Calculated properties

| Crystal | Symmetry | Method | Remark | Enthalpy of mixing ΔH_mix from the P4/mmm end members BaCaTi2O6 and BaPbTi2O6 [meV atom⁻¹] |
|---|---|---|---|---|
| Ba2CaPbTi4O12 | I4/mmm | LDA+U | doubtful: it includes the strain energy of another functional's geometry | 2.167 |